Computed values

HISS run on RhCu2Zn3 (space group P4/mmm) finished: D(E) averaged from about 0.2 eV below to about 0.2 eV above EF = 0.210 states/eV per atom
LDA run on Hf2ZrNbN4 (space group Pmmm) finished: D(E) averaged from about 0.2 eV below to about 0.2 eV above EF = 0.340 states/eV per atom
r2SCAN run on Ag3SeF2 (space group Immm) finished: D(E) averaged from about 0.2 eV below to about 0.2 eV above EF = 0.247 states/eV per atom
HSE06 run on MnCuGa (space group P63/mmc) finished: D(E) averaged from about 0.2 eV below to about 0.2 eV above EF = 0.296 states/eV per atom, spin polarisation in the vicinity of the Fermi level = -20.10 %, maximum site-projected spin moment = 4.305 μB
PBEsol run on BaSrPdSi (space group R3m) finished: D(E) averaged from about 0.2 eV below to about 0.2 eV above EF = 0.657 states/eV per atom, GH = 7.68 GPa, modulus of elasticity (Hill average) = 20.38 GPa, elastic stiffness constant C11 = 55.14 GPa, elastic stiffness constant C12 = 21.42 GPa, elastic stiffness constant C13 = 5.26 GPa
LDA run on V6PtCd (space group Pm-3), on the lattice of V6PtIn finished: D(E) averaged from about 0.2 eV below to about 0.2 eV above EF = 1.382 states/eV per atom
r2SCAN run on Au (space group Fm-3m), -1.5% uniaxial strain along [001] finished: D(E) averaged from about 0.2 eV below to about 0.2 eV above EF = 0.270 states/eV per atom, average band velocity magnitude at EF = 14.28 10⁵ m/s, Drude plasma energy ħω_p averaged over directions = 9.132 eV, ωp (basal plane) = 9.144 eV, intraband plasma frequency ωp (E ∥ c) = 9.109 eV, ρ × λ (directional average) = 8.511 10⁻¹⁶ Ω m² [lab value: unstrained Au (Fm-3m): plasma energy = 9 eV, plasma energy = 9.06 eV (Drude fit to measured dielectric function), plasma energy = 8.6 eV (Drude fit to optical data)]
HSE06 run on Zr3Ag2PdAl3 (space group P-62m), using the Zr3Rh2PdAl3 cell parameters finished: D(E) averaged from about 0.2 eV below to about 0.2 eV above EF = 0.344 states/eV per atom
WC run on perovskite Ti3AlC finished: D(E) averaged from about 0.2 eV below to about 0.2 eV above EF = 0.597 states/eV per atom
TM run on HfZr2Al (space group I4/mmm) finished: D(E) averaged from about 0.2 eV below to about 0.2 eV above EF = 0.824 states/eV per atom, average band velocity magnitude at EF = 3.245 10⁵ m/s
r2SCAN+rVV10 run on Al2B (space group P-3m1) finished: D(E) averaged from about 0.2 eV below to about 0.2 eV above EF = 0.250 states/eV per atom
r2SCAN run on Ni4BC (space group P4/mmm) finished: D(E) averaged from about 0.2 eV below to about 0.2 eV above EF = 0.235 states/eV per atom
LDA run on NbZr2CN2 (space group Imm2), using the HfZr2CN2 cell parameters finished: D(E) averaged from about 0.2 eV below to about 0.2 eV above EF = 0.334 states/eV per atom
LDA run on LiTcCl6 (space group C2/m) finished: D(E) averaged from about 0.2 eV below to about 0.2 eV above EF = 1.191 states/eV per atom
HISS run on ordered NdNiGe0.5Si0.5 (space group P-6m2) finished: D(E) averaged from about 0.2 eV below to about 0.2 eV above EF = 0.465 states/eV per atom, spin polarisation in the vicinity of the Fermi level = -53.62 %, maximum site-projected spin moment = 3.064 μB
PBEsol run on PdCuSb2 (space group P-3m1), using the PdAuSb2 cell parameters finished: D(E) averaged from about 0.2 eV below to about 0.2 eV above EF = 0.399 states/eV per atom, average band velocity magnitude at EF = 7.319 10⁵ m/s, Drude plasma energy ħω_p averaged over directions = 6.107 eV, ωp (basal plane) = 6.476 eV, intraband plasma frequency ωp (E ∥ c) = 5.293 eV, ρ × λ (directional average) = 11.83 10⁻¹⁶ Ω m²